Calculated properties

Ca3SeO6 (space group R-3) by TASK => m_h* (harmonic average over directions) 2.343 m₀
CdC2N2S2 (space group C2/c), on the lattice of CaC2N2S2 by LDA => m_h* (harmonic average over directions) 1.322 m₀
HgK2SiSSe3 (space group Cm) by r²SCAN+D3(BJ) (remark: doubtful) => m_h* (harmonic average over directions) 1.170 m₀
rhombohedral MoLu6O12 (space group R-3), [0001] axis strained uniaxially by -2% by r2SCAN (remark: doubtful) => m_h* (harmonic average over directions) 2.124 m₀
CdPb3SSe3 (space group Imm2), [100] axis strained uniaxially by +2% by r2SCAN => m_h* (harmonic average over directions) 0.247 m₀
RbAsH4 (space group C2) by PBEsol => m_h* (harmonic average over directions) 0.710 m₀
CH4N2Se (space group P21212) by N12 (remark: doubtful) => m_h* (harmonic average over directions) 1.703 m₀
Na2SiSe3 (space group Cmc21), -0.5% biaxial strain in the (001) plane by PBEsol => m_h* (harmonic average over directions) 0.984 m₀, strain energy 0.330 meV/atom, average in-plane stress (tensile positive) -0.297 GPa
GeH8 (space group I-4m2), at 1 GPa by rev-vdW-DF2 (remark: doubtful: two programs disagree under rev-vdW-DF2) => m_h* (harmonic average over directions) 2.309 m₀
LiRbGeF6 (space group P312) by r2SCAN (remark: doubtful) => m_h* (harmonic average over directions) 7.915 m₀
CrLaH6 (space group R-3m) by r2SCAN (remark: not the ground state) => m_h* (harmonic average over directions) 0.382 m₀, polycrystalline shear modulus in the Voigt-Reuss-Hill approximation 35.97 GPa, polycrystalline Young's modulus (Hill) 89.91 GPa, single-crystal elastic constant C11 137.7 GPa, single-crystal elastic constant C12 34.30 GPa, single-crystal elastic constant C13 36.47 GPa
Mg8SeTe7 (space group Pmm2) by r2SCAN => m_h* (harmonic average over directions) 0.483 m₀
wurtzstannite copper zinc germanium sulfide by r2SCAN => m_h* (harmonic average over directions) 0.524 m₀
Sc3CuSiSe7 (space group P63) by PBEsol => m_h* (harmonic average over directions) 0.521 m₀
PtGe2O4 (space group P21/c) by r²SCAN+rVV10 => m_h* (harmonic average over directions) 0.953 m₀, median photon energy hν for optical transitions 5.977 eV
LiYO2 (space group P4/nmm) by rev-vdW-DF2 (remark: doubtful) => m_h* (harmonic average over directions) 1.865 m₀